Q: What does optB88-vdW//rev-vdW-DF2 give for CH3OH* dissociation to CH3O* and H* on the Ir(111) surface with 1.9 preadsorbed EtCp ligands per nm² (supercell area of 1.61 nm²) (remark: the same calculation in rev-vdW-DF2 missed its lab check on clean surfaces' barriers; any barrier to entering the layer is left out)?
A: The energy of the transition state relative to the gas-phase reactant is 0.02 eV.

Task: estimate the binary-encounter-Bethe (BEB) theory on G0W0 levels//ωB97X-D3(BJ) result for gaseous SnBr (name: tin monobromide) (remark: not checked against measurements).
Answer: electron energy at the peak of the ionization cross section 50 eV

Task: estimate the HSE06 hybrid DFT result for a cobalt-on-molybdenum substitution in 2H-molybdenum(IV) selenide (remark: this method missed its lab check on levels).
Answer: zero phonon line (hole capture at charge -2) 0.95 eV, relaxation energy (hole capture at charge -2) 0.13 eV, mean phonon energy (hole capture at charge -2) 22 meV, lower bound on the Huang Rhys factor (hole capture at charge -2) 6.1, classical barrier to nonradiative capture (hole capture at charge -2) 1.25 eV and emission peak if radiative (hole capture at charge -2) 0.82 eV

Q: What does r2SCAN meta-GGA give for a Zn atom (bonded to 4 O; 3.90 Å from the defect) at an O vacancy (charge +2; the missing O was bonded to 4 In; nearest metals In at 1.7 Å, In at 2.5 Å, In at 2.7 Å, In at 2.7 Å and Zn at 3.5 Å) in amorphous In-Zn-O with In:Zn = 1:1 (remark: not checked against measurements; a learned potential made the glass; the structure isn't a minimum in HSE06; without the cell's charged background, about 0.2 eV higher per unit of positive charge; with the core hole its sign may differ)?
A: The initial-state Zn 1s binding-energy shift (relative to its element's mean in the defect-free film) is 0.12 eV and the initial-state Zn 1s binding-energy shift (relative to the same atom without the defect) is -0.08 eV.

Q: What does r2SCAN meta-GGA give for a Ga atom (bonded to 4 O; 2.96 Å from the defect) at interstitial H (charge -1; as H on metal; nearest metals Ga at 1.6 Å, Ga at 1.9 Å, Ga at 2.9 Å, Ga at 3.0 Å and Ga at 3.4 Å) in Ga2O3 with an amorphous structure (remark: such values missed their lab check; a learned potential made the glass; usually not the lowest form at this charge; includes a lasting rearrangement of the glass)?
A: The quadrupole coupling C_Q of ⁷¹Ga is -20.5 MHz and the field-gradient asymmetry η is 0.48.

Task: estimate the r2SCAN+rVV10 result for a manganese-on-aluminum substitution in ordered In0.75Al0.25As in P-43m (alloy with ordered site occupancies).
Answer: distance from the Mn atom to its nearest neighbour, As (charge 0) 2.46 Å, displacement of the Mn atom from the lattice site (charge 0) 0.02 Å, distance from the Mn atom to its nearest neighbour, As (charge -1) 2.51 Å and displacement of the Mn atom from the lattice site (charge -1) 0.01 Å

Task: estimate the ωB97M-V/SMD//B3LYP-D4 result for the second transition state in the aqueous cleavage of the Si-O bond of Si(C6H5)(OH)2-OSiH3 (a cluster model of a low-k film or a silane's monolayer) by H3PO4 (3 further explicit waters, etchant at 1 mol/L, associative path; at this point: H transfer).
Answer: Si-O Wiberg bond order (bond to the leaving group) 0.45, intrinsic atomic orbital charge on the central Si 1.77 e and intrinsic atomic orbital charge on the leaving O -0.93 e

Q: What does binary-encounter-Bethe (BEB) theory on G0W0 levels//ωB97X-D3(BJ) give for gaseous Pd(CO)2 (name: dicarbonylpalladium) (remark: not checked against measurements)?
A: The total electron-impact ionization cross section at 70 eV is 12.7 Å², the total electron-impact ionization cross section at 100 eV is 12.7 Å², the total electron-impact ionization cross section at 200 eV is 10.8 Å², the total electron-impact ionization cross section at 500 eV is 6.68 Å² and the total electron-impact ionization cross section at 1000 eV is 4.15 Å².

Task: estimate the r2SCAN+rVV10 result for the etch step CH3F(g) → CH3 (on 1 O) + F (on 3 La), with the surface's La-O formed (CH3F breaking its C-F bond) on hexagonal La2O3(0001) surface, bare (cell area 1.20 nm²).
Answer: change in the cell's outward dipole (with the products adsorbed, from the surface before the step) 0.07 e Å

Q: What does r2SCAN+rVV10//rev-vdW-DF2 give for the reaction Rh(C2H4)2(acac)* → Rh(C2H4)2* + acac* on Rh(111) precovered with 5.1 C2H5 per nm² (1.57 nm² cell, acac: acetylacetonate) (remark: the same calculation in rev-vdW-DF2 missed its lab check on clean surfaces' barriers; DFT didn't follow the whole path; the slab's lower magnetic state isn't used)?
A: The activation barrier from the adsorbed reactant is 2.55 eV and the energy of the transition state relative to the gas-phase reactant is 1.76 eV.

Task: estimate the harmonic transition-state theory on r2SCAN+rVV10//rev-vdW-DF2 result for the reaction CHNH* → CH* + NH* on Si-terminated HfSi(210) (axes b < c < a) (remark: the same calculation in rev-vdW-DF2 missed its lab check on barriers).
Answer: log10 of the forward rate constant in s⁻¹ (200 °C) 3.1, log10 of the forward rate constant in s⁻¹ (300 °C) 4.9, log10 of the forward rate constant in s⁻¹ (400 °C) 6.2 and log10 of the backward rate constant in s⁻¹ (300 °C, per site at unit coverages) -6.1

Q: What does HSE06 on r2SCAN geometries give for a Ga atom (bonded to 4 O; 2.95 Å from the defect) at interstitial H (charge -1; as a hydroxyl; nearest metals Zn at 2.3 Å, Zn at 2.4 Å, Zn at 2.5 Å, In at 2.9 Å and Zn at 2.9 Å) in amorphous 5:1:6 indium-gallium-zinc oxide (remark: such values missed their lab check; a learned potential made the glass; it may ionize in a larger cell; metals trap two of the electrons, and in HSE06 such forms are almost never as stable as charge +1; includes a lasting rearrangement of the glass)?
A: The quadrupole coupling C_Q of ⁷¹Ga is -9.1 MHz.

Task: estimate the RPBE//r2SCAN+rVV10 result for a neutral P atom on As's site in clean GaAs(001)-c(4×4)β, strained by −3.0% in its plane (1.20 nm² supercell) (remark: r2SCAN+rVV10 missed its lab check).
Answer: segregation energy from the eighth atomic layer to the top atomic layer (negative if favourable) 0.48 eV, segregation energy from the eighth atomic layer to the second atomic layer (a fourfold site next to two anions) (negative if favourable) 0.12 eV, segregation energy from the eighth atomic layer to the second atomic layer (a threefold site next to one anion) (negative if favourable) 0.29 eV, segregation energy from the eighth atomic layer to the fourth atomic layer (negative if favourable) -0.08 eV and segregation energy from the eighth atomic layer to the sixth atomic layer (negative if favourable) 0.00 eV

Q: What does HSE06 on r2SCAN geometries give for an O atom (bonded to 1 In and 2 Ga at 1.88 to 2.21 Å) in amorphous 3:2:1 indium-gallium-zinc oxide (non-defective cell, melt-quench realization 6) (remark: such values missed their lab check; a learned potential made the glass)?
A: The quadrupole coupling C_Q of ¹⁷O is 5.39 MHz.

Task: estimate the RPBE result for an isolated Cl adatom on Ag(110) (remark: not checked against measurements).
Answer: adsorption energy from the free atom (negative if bound) -2.874 eV

Q: What does binary-encounter-Bethe (BEB) theory on G0W0 levels//ωB97X-D3(BJ) give for gaseous WCl4 (name: tungsten tetrachloride) (remark: not checked against measurements)?
A: The total electron-impact ionization cross section at 70 eV is 18.6 Å², the total electron-impact ionization cross section at 100 eV is 17.8 Å², the total electron-impact ionization cross section at 200 eV is 13.7 Å², the total electron-impact ionization cross section at 500 eV is 7.90 Å² and the total electron-impact ionization cross section at 1000 eV is 4.74 Å².

Task: estimate the HSE06 on r2SCAN geometries result for a Zn atom (bonded to 4 O; 3.78 Å from the defect) at an O vacancy holding one H (charge -1; as H on metal; the missing O was bonded to 1 Ga and 2 Zn; nearest metals Zn at 1.5 Å, Ga at 1.6 Å, Zn at 1.9 Å, Ga at 3.2 Å and Zn at 3.2 Å) in amorphous Ga-Zn-O with Ga:Zn = 1:2 (remark: such values missed their lab check; a learned potential made the glass; metals trap two of the electrons, and in HSE06 such forms are almost never as stable as charge +1).
Answer: quadrupole coupling C_Q of ⁶⁷Zn 20.0 MHz

Q: What does HSE06 hybrid DFT give for interstitial C in GaAlSb2 in P-4m2 (an ordered alloy) (remark: a lower state may be missing; a charge may not be stable; this method missed its lab check on levels)?
A: The zero phonon line (hole capture at charge -1) is 0.83 eV and the relaxation energy (hole capture at charge -1) is 0.64 eV.

Task: estimate the HSE06 hybrid DFT result for near-interface Fe_In plus H in an a-HfO2/a-In2O3 stack (3.0 Å into the a-In2O3 from interface 1) (remark: one site in one model; shallow levels aren't counted; includes a wider rearrangement of the stack; a more oxidized form may be more stable).
Answer: stable charge with the Fermi level at the VBM of amorphous In2O3 4 e and stable charge with the Fermi level at the CBM of amorphous In2O3 1 e

Task: estimate the r2SCAN + T-matrix and Boltzmann transport result for Mg on Zn's site in ZnTe in F-43m (neutral, 1e20 defects/cm³) (remark: this method missed its lab check; the change in the bonds probably reaches beyond the atoms calculated).
Answer: mean phonon-defect scattering rate from the mass change alone (0.5 THz) 0.0093 ns⁻¹, mean phonon-defect scattering rate from the mass change alone (1 THz) 0.22 ns⁻¹, mean phonon-defect scattering rate from the mass change alone (1.5 THz) 2.7 ns⁻¹ and mean phonon-defect scattering rate from the mass change alone (2 THz) 12 ns⁻¹

Q: What does optB88-vdW//rev-vdW-DF2 give for SiI2N(C(CH3)(NCH3))(CH3)* → SiIN(C(CH3)(NCH3))(CH3)* + I* on the Co/Si-terminated CoSi2(110) surface (remark: not checked against measurements)?
A: The reaction energy (each species adsorbed separately) is -0.13 eV.

Q: What does harmonic transition-state theory on RPBE//rev-vdW-DF2 give for the reaction MoH2Cp2* → MoHCp2* + H* on Mo(110) precovered with 4.6 NH per nm² (supercell area of 1.75 nm²) (remark: an adsorbate's ring lies on the surface, and has nearly left its metal; may be too fast, as any rise to the separated fragments isn't counted)?
A: The log10 of the forward rate constant in s⁻¹ (200 °C) is 12.0, the log10 of the forward rate constant in s⁻¹ (300 °C) is 12.2 and the log10 of the forward rate constant in s⁻¹ (400 °C) is 12.4.

Q: What does DFT-LDA give for a 6-layer MoS2 film with stacking AbA BcB AbA CaC AbA BcB, lettered from the bottom (stacking listed bottom to top, anions in uppercase) (remark: not checked against measurements)?
A: The lattice constant (fixed at the lone layer's) is 3.120 Å, the electrostatic potential step (vacuum above minus below) is -86.2 mV and the out-of-plane 2D polarization (positive upward) is -0.763 pC/m.

Q: What does PBEsol on r2SCAN geometries give for an additional hafnium atom in the amorphous TiSi matrix (optimized from starting points in the largest free-volume pockets, avg. over sites) (remark: not checked against measurements; a learned potential made the glass)?
A: The solution energy (against bulk Hf) is -0.17 eV.